First-principles data

We ran PBEsol+DMFT on MnN₂S₂ [P-3m1] and found that its calculated VBM–CBM gap is 0.74 eV.